Computed values

We ran DFT-HSE06 on interstitial Co in rhombohedral moly disulfide (remark: a lower state may be missing; less sure for a partly filled d or f shell; this method missed its lab check) and found that its (+/0) thermodynamic transition level below the conduction band edge is 0.02 eV.

When an O atom (bonded to 2 Ga and 1 Zn at 1.83 to 1.99 Å) in amorphous In-Ga-Zn oxide (In:Ga:Zn = 1:4:1) (defect-free, quenched sample 3) is calculated with DFT-r2SCAN (remark: such values missed their lab check; a learned potential made the glass), the C_Q(¹⁷O) is 5.82 MHz and the EFG asymmetry parameter η is 0.30.